Simulation summary

Bi₂MoO₆ (bismuth molybdenum oxide) (C2/m), (110) face; r2SCAN+rVV10 (remark: about 1.1 eV more on a face of like energy; the crystal distorts in a learned potential); χ (semilocal DFT): 4.31 eV; ionisation energy I at the semilocal level: 6.07 eV
(10-10)-oriented hexagonal CdTe surface; r2SCAN+rVV10; χ (semilocal DFT): 4.32 eV; ionisation energy I at the semilocal level: 5.54 eV [expt.: CdTe (F-43m): electron affinity = 4.28 eV (p-type), ionisation energy = 5.8 eV]
In₂TiO₅ (indium titanium oxide) (Pnma), (101) face; r2SCAN+rVV10; χ (semilocal DFT): 4.32 eV; ionisation energy I at the semilocal level: 7.07 eV
(110)-oriented LiMnO₅As surface (P-1); r2SCAN+U+rVV10 (remark: about 0.6 eV more on a face of like energy); χ (semilocal DFT): 5.99 eV; ionisation energy I at the semilocal level: 7.62 eV
CaSb2O4 (C2/m), (100) surface; r2SCAN+rVV10; χ (semilocal DFT): 2.19 eV; ionisation energy I at the semilocal level: 5.22 eV
(10-2)-oriented Al₂Te₄O₁₁ surface (P2₁/c); r²SCAN; χ (semilocal DFT): 2.42 eV; ionisation energy I at the semilocal level: 5.70 eV
(0001)-oriented Ga₂SrAs₂O₇ surface (R32); r2SCAN+rVV10 (remark: about 2.0 eV more on a face of like energy); χ (semilocal DFT): 0.03 eV; ionisation energy I at the semilocal level: 4.49 eV
Bi2SnTe4 (R-3m), (0001) surface; r2SCAN+rVV10; χ (semilocal DFT): 4.38 eV; ionisation energy I at the semilocal level: 4.92 eV
Sb4Te3S3 (Cm), (100) surface; r2SCAN+rVV10 (remark: from the mean of two unlike faces); χ (semilocal DFT): 4.45 eV; ionisation energy I at the semilocal level: 4.68 eV
Cd2Sb2O7 (Fd-3m), (211) surface; r²SCAN; χ (semilocal DFT): 5.82 eV; ionisation energy I at the semilocal level: 7.13 eV
(010)-oriented NaLaC₂O₆ surface (Pmc2₁); r2SCAN+rVV10 (remark: a learned potential puts a cut that couldn't be used 0.09 J/m² lower); χ (semilocal DFT): 1.34 eV; ionisation energy I at the semilocal level: 6.18 eV
BaZn2O3 (Immm), (011) surface; r2SCAN+rVV10 (remark: about 1.4 eV more on a face of like energy); χ (semilocal DFT): 1.00 eV; ionisation energy I at the semilocal level: 3.10 eV
CaAl₂O₄ (calcium aluminum oxide) (P2₁/m), (010) face; r²SCAN; χ (semilocal DFT): -0.08 eV; ionisation energy I at the semilocal level: 5.62 eV
NaLiTe (Pnma), (100) surface; r2SCAN+rVV10 (remark: about 0.9 eV more on a face of like energy); χ (semilocal DFT): 0.20 eV; ionisation energy I at the semilocal level: 3.42 eV
HoAgSeS (P3m1), (10-12) surface; r2SCAN+rVV10 (remark: 4f levels left out); χ (semilocal DFT): 3.30 eV; ionisation energy I at the semilocal level: 5.53 eV
HoMoO4Cl (C2/m), (001) surface; r2SCAN+rVV10 (remark: 4f levels left out); χ (semilocal DFT): 5.31 eV; ionisation energy I at the semilocal level: 8.23 eV